Simulation summary

AgAuCdSiSe4 [I-4]
functional: PBE0
atomic volume: 26 Å³ per atom

Sc3CoPt2 [P4/mmm], -1.5% biaxial strain in the (001) plane
functional: SCAN
remark: doubtful
near-EF spin polarization: 23.88 %
largest atomic spin magnetic moment: 1.403 Bohr magnetons

Ta2MoAl7Co [Cm]
functional: vdW-DF-C09
remark: doubtful: it includes the strain energy of another functional's geometry
formation energy from the elements: -0.2 eV/atom

Fe7Co3PdNi3 [P4mm], +3.6% shear deformation between [001] and [100]
functional: GGA-PBEsol
mean density of states in a window of roughly ±0.4 eV centred on EF: 0.985 states/eV per atom
near-EF spin polarization: -45.53 %
largest atomic spin magnetic moment: 2.773 Bohr magnetons
strain energy per atom: 5.638 meV/atom
shearing stress: 4.367 GPa

Zn5Cu [P4/mmm], at the lattice parameters of Ag5Cu
functional: HSE
mean density of states in a window of roughly ±0.2 eV centred on EF: 0.304 states/eV per atom

LiScO2 [R-3m]
functional: r²SCAN+D3(BJ)
directional harmonic mean hole mass ⟨1/mh*⟩⁻¹: 1.171 m_0

CoPtBr6 [C2/m], spins ferromagnetic
functional: B1WC
magnetization M: 0.4 Bohr magnetons per atom

PbGeSi [P-3m1], -2.4% isotropic strain within the (0001) plane
functional: PET-MAD-S 1.6 (machine-learned potential)
strain energy per atom: 9.967 meV/atom
mean in-plane stress (negative in compression): -2.536 GPa

Sc2GaF9 [P-3m1], -1.2% [0001] uniaxial strain
functional: GLLB-SC
computed energy gap: 11.3 eV

Hg2Zn3Se3Te2 [Cm]
functional: PET-OMAD-S+D3(BJ) (machine-learned potential)
formation energy from the elements: -0.3 eV/atom

TiPt2S3Se3 [P3m1], (0001)-plane biaxial strain: +1.6%, cell clamped out of plane
functional: r²SCAN+D3(BJ)
computed direct gap Eg,dir: 0.364 eV

MoCr2Ge [Ama2], under an applied pressure of 6 GPa
functional: GGA-PBEsol
computed energy gap: 0.0 eV

V3NbAl2N2 [P3m1], -3% isotropic strain within the (11-20) plane
functional: PET-OMat-S (machine-learned potential)
strain energy per atom: 25.59 meV/atom
mean in-plane stress (negative in compression): -11.01 GPa

wurtzite-stannite Cu2ZnSiSe4
functional: BEEF-vdW
median optical transition energy: 4.548 eV

InAlTe2 [R-3m]
functional: r²SCAN
remark: doubtful
lattice constant c: 23.25 Å
minimum nearest-neighbour distance for In: 3.340 Å

C16H12O2 [P2_1/c]
functional: HSE06+D3
computed energy gap: 2.8 eV

Cu4P2BrCl [I-4]
functional: HSE
computed energy gap: 0.0 eV

AgIn3Sb2Se2 [P-4m2]
functional: SG4
atomic volume: 31 Å³ per atom

Mg2AlSi2 [Immm], +1.6% [010] uniaxial strain
functional: r²SCAN+D3(BJ)
atomic volume: 18 Å³ per atom

Co3AlS4 [I-42m]
functional: PBEsol+DMFT
computed energy gap: 0.0 eV

InNbCN [P-6m2]
functional: PET-MAD-S 1.6 (machine-learned potential)
arithmetic mean of the Voigt and Reuss shear moduli: 109.5 GPa
aggregate Young's modulus Y (VRH): 283.6 GPa
elastic stiffness c11: 412.2 GPa
elastic stiffness c12: 164.6 GPa
elastic stiffness c13: 114.5 GPa
elastic stiffness c33: 456.4 GPa

LaFe2Zn2C [P4/mmm]
functional: PET-OMat-S (machine-learned potential)
remark: without LO-TO splitting
highest Γ-point phonon frequency: 489 cm-1

ScB4N5 [Imm2]
functional: PET-MAD-S 1.6 (machine-learned potential)
arithmetic mean of the Voigt and Reuss shear moduli: 160.4 GPa
aggregate Young's modulus Y (VRH): 402.9 GPa
νH: 0.256
vL (polycrystal): 11.54 km s⁻¹
transverse acoustic velocity vT in polycrystalline form: 6.608 km s⁻¹
θD from the mean sound velocity: 1134 K

BeSnPSb [Cc]
functional: r²SCAN
bulk modulus B: 64 GPa